Computed values

Calculations on zircon-type ScPO4 (temperature: 300, grain: 20) with GGA-PBEsol yield a phonon contribution to the thermal conductivity along c at 300 K (Peierls–Boltzmann equation, GGA-PBEsol) of 21.15 W/m-K.
Calculations on iridium selenide (Ir3Se8) (R-3, rhombohedral) with r²SCAN yield a ratio of the second-largest to the largest principal plasma energy of 1, a solar absorptivity of a planar surface of 59 %, a T_vis (daylight, 10 nm thick film) of 26 %, a LSPR quality factor −ε′/ε″ (λ = 633 nm) of 0.00, a 633 nm reflectivity of 44 % and a polarization contrast in reflectance at 633 nm of 9 points.